First-principles data

r²SCAN+rVV10 gives Sr3BaSb2O (space group I4mm, #107) (at 300 K) a lattice thermal conductivity κL of an individual 100 nm crystallite along the a axis of 2.5 W/m·K, a b-axis lattice thermal conductivity of a single 100 nm grain of 2.5 W/m·K and an intragrain lattice thermal conductivity along c for a grain size of 100 nm of 0.84 W/m·K.
r²SCAN+rVV10 gives ordered Sr0.5Ca0.5Se (space group R-3m, #166) (at 300 K) a lattice thermal conductivity of 9.7 W/m·K, a kL (no isotope scattering) of 10 W/m·K, a lattice thermal conductivity at a grain size of 100 nm of 6.8 W/m·K, a lattice heat diffusivity of 6.9 mm²/s, a CV per unit volume of 1.42 MJ/(m³ K) and a mode-heat-capacity-weighted average anharmonic linewidth as a percentage of frequency of 0.78.
DFT (r2SCAN) predicts that CdSiP2 (space group I-42d) has a S11 + S12 at 0 K of 9.67 1/TPa, a s13(0 K) of -5.86 1/TPa and a s33(0 K) of 16.4 1/TPa.
r²SCAN + SOC gives holes in BaCuSF (space group P4/nmm) a Seebeck coefficient at 900 K and a carrier concentration of 1e+18 cm⁻³ of 747 uV/K, a Seebeck coefficient at 900 K and a carrier concentration of 1e+19 cm⁻³ of 549 uV/K, a Seebeck coefficient at 900 K and a carrier concentration of 1e+20 cm⁻³ of 350 uV/K and a Seebeck coefficient at 900 K and a carrier concentration of 1e+21 cm⁻³ of 156 uV/K.
HSE06 + SOC predicts that Al3LuC3 (space group P6_3/mmc, #194) has a σ/τ (undoped, 600 K) of 0.0075 ×10¹⁸ per Ω m s and a σ/τ (undoped, 900 K) of 0.13 ×10¹⁸ per Ω m s.
r²SCAN + SOC predicts that electrons in ilmenite-type ZnGeO3 (space group R-3) has a maximum S²σ/τ at 300 K of 2.1 ×10¹⁰ W/(m K² s), a maximum S²σ/τ at 600 K of 5.8 ×10¹⁰ W/(m K² s) and a maximum S²σ/τ at 900 K of 11 ×10¹⁰ W/(m K² s).
DFT (r2SCAN) predicts that AgY3GeS7 (space group P6_3, #173) (at 600 K) has a Λ_median of heat-carrying phonons of 6.9 nm, a κ-weighted median phonon speed of 2.3 km s⁻¹ and a median relaxation time τ of the heat carriers of 3.3 ps.
DFT (r2SCAN) predicts that HfPdAs (space group P-62m) has an energy below which phonons contribute half of the electrical resistivity at 77 K of 8.6 meV.